Calculated properties

Calculations on a substitutional antimony impurity at the zinc site in magnesium zinc selenide (MgZn7Se8) (space group F-43m) (ordered compound, not a random alloy, Wyckoff site 4b, 4 × Se at d_avg = 2.47 Å) with DD-RSH-CAM yield a distance from the Sb atom to its nearest neighbour, Se (charge 0) of 2.73 Å, a displacement of the Sb atom from the lattice site (charge 0) of 0.83 Å, a distance from the Sb atom to its nearest neighbour, Zn (charge -1) of 2.66 Å and a displacement of the Sb atom from the lattice site (charge -1) of 0.80 Å.